amorphous 2:1:2 indium-gallium-zinc oxide, interstitial H (charge 0; as H on metal; nearest metals Zn at 1.7 Å, Zn at 2.8 Å, Ga at 2.9 Å, In at 3.2 Å and In at 3.3 Å)
functional: HSE
remark: not checked against measurements; a learned potential made the glass; the structure isn't a minimum in HSE06
energy relative to the mean of the two neighbouring charge states (positive if this form is never stable, counting only the hydride at -1): 2.12 eV